Computed values

1. Sr2CaBi2 in P-3m1, (0001) surface, ending in Sr over Bi, from the bulk band edges: r2SCAN+rVV10 CBM depth below vacuum 2.4 eV
2. CuCaP2O7 (001) in P2_1/c, O-terminated, with Ca beneath, from the bulk band edges: r2SCAN CBM depth below vacuum 5.2 eV
3. FeNbO4 in C2/m, (100) surface, ending in O over Nb, from the bulk band edges: HSE06 CBM depth below vacuum 6.6 eV
4. CsCu2Br3 in Cmcm, (110) surface, ending in Br over Cs, from the bulk band edges: HSE06 CBM depth below vacuum 2.2 eV
5. perovskite UNaO3 (100), terminated by 2 O, with NaO beneath, from the bulk band edges: r2SCAN+U CBM depth below vacuum 2.6 eV
6. β-ZnB4O7 (010), O-terminated, with 2 B (out of B2O4), Zn, 4 O (out of B2O4) and 2 O beneath, from the bulk band edges: HSE06 CBM depth below vacuum -0.1 eV
7. magnesium beryllium nitride MgBe2N2 in P-3m1, (10-12) slab, N-terminated, with Be beneath, from the bulk band edges: r2SCAN CBM depth below vacuum 0.3 eV
8. barium indium niobium oxide Ba4InNbO8 in Cmmm, (010) slab, O-terminated, with Ba2O beneath, from the bulk band edges: HSE06 CBM depth below vacuum -0.1 eV
9. K3SmAs2S8 in C2/c, (010) surface, ending in K2S2 (out of K3S2) over 2 As, from the bulk band edges: HSE06 (remark: 4f levels left out) CBM depth below vacuum 2.5 eV
10. copper molybdenum oxide Cu2MoO5 in C2/m, (10-1) slab, O-terminated, with O beneath, from the bulk band edges: r2SCAN CBM depth below vacuum 5.8 eV
11. chalcopyrite AlCuSe2 (101) in I-42d, Cu-terminated, with Se and Cu beneath, from the bulk band edges: HSE06 CBM depth below vacuum 3.5 eV
12. strontium sulfide SrS in Pm-3m, (111) slab, terminated by half a plane of S, with Sr beneath, from the bulk band edges: HSE06 CBM depth below vacuum 2.1 eV
13. copper indium aluminum sulfide Cu2InAlS4 in I-42m, (001) slab, terminated by half a plane of Cu, with 2 S beneath, from the bulk band edges: HSE06 CBM depth below vacuum 3.8 eV
14. nickel oxide Ni3O4 in Cmmm, (111) slab, O-terminated, with O and 2 Ni beneath, from the bulk band edges: r2SCAN+U CBM depth below vacuum 5.8 eV
15. cubic ScN (110), terminated by half a plane of ScN, with ScN beneath, from the bulk band edges: HSE06 CBM depth below vacuum 3.1 eV
16. Zn2AsPO7 in Cm, (010) surface, ending in Zn over O, from the bulk band edges: HSE06 CBM depth below vacuum 3.2 eV
17. SmSF in P4/nmm, (100) surface, ending in half a plane of SmSF over SmSF, from the bulk band edges: r2SCAN (remark: 4f levels left out) CBM depth below vacuum 4.0 eV
18. CdBeGe2P4 (001) in I-4, terminated by half a plane of CdGe, with 2 P beneath, from the bulk band edges: HSE06 CBM depth below vacuum 3.0 eV
19. NiMnSe2O8 (10-12) in P-3m1, O-terminated, with 2 O beneath, from the bulk band edges: HSE06 CBM depth below vacuum 4.7 eV
20. Rb2GeB4O9 (100) in P2_1, terminated by O (out of BO), with B, O, O, BO, O, 2 O, BO, B (out of BO) and Rb3Ge2O2 beneath, from the bulk band edges: r2SCAN CBM depth below vacuum 1.6 eV
21. magnesium titanium oxide MgTi14O25 in C2/c, (001) slab, MgTi4O5-terminated, with 5 O beneath, from the bulk band edges: r2SCAN+U CBM depth below vacuum 2.0 eV
22. ruthenium germanide Ru2Ge3 in P-4c2, (102) slab, terminated by half a plane of Ge, with Ge and Ge beneath, from the bulk band edges: HSE06 CBM depth below vacuum 3.5 eV
23. TlNO3-III (100) in Pnma, O-terminated, with O and NO2 beneath, from the bulk band edges: r2SCAN CBM depth below vacuum 3.4 eV
24. 4H-MnSrO3 (10-10) in P6_3/mmc, terminated by half a plane of Sr2O2, with 2 O beneath, from the bulk band edges: r2SCAN+U CBM depth below vacuum 2.5 eV
25. barium manganese uranium oxide Ba2MnUO6 in Fm-3m, (210) slab, terminated by O (out of MnUO4), with Ba2O (out of Ba2O2) and MnUO4 beneath, from the bulk band edges: r2SCAN+U CBM depth below vacuum 2.5 eV
26. zirconium palladium bismuth antimonide Zr3Pd4Bi2Sb2 in I-42m, (101) slab, terminated by half a plane of Bi, with Pd beneath, from the bulk band edges: HSE06 CBM depth below vacuum 3.8 eV
27. lanthanum copper oxide La8Cu3O16 in P1, (01-1) slab, O-terminated, with La and O beneath, from the bulk band edges: HSE06 CBM depth below vacuum 3.6 eV
28. Ba3Sb2O (100) in Pbam, Ba-terminated, with Sb beneath, from the bulk band edges: r2SCAN+rVV10 CBM depth below vacuum 1.8 eV
29. Ag2PdS2O8 (010) in P-1, O-terminated, with AgSO beneath, from the bulk band edges: HSE06 CBM depth below vacuum 5.0 eV
30. YBa4SbO8 (101) in Cmmm, O-terminated, with Ba4YSbO6 beneath, from the bulk band edges: HSE06 CBM depth below vacuum 0.0 eV
31. MoO8N2 (001) in P2_1/c, O-terminated, with N beneath, from the bulk band edges: HSE06 CBM depth below vacuum 5.1 eV
32. CuAu-ordered Ga2AsP in P-4m2, (001) surface, ending in half a plane of Ga over P, from the bulk band edges: HSE06 CBM depth below vacuum 3.3 eV